Calculated properties

crystal & space group & method & formation energy [eV per atom] \\
\hline
W3ZrS7Te & P3m1 & r2SCAN+D3(BJ) & -0.95 \\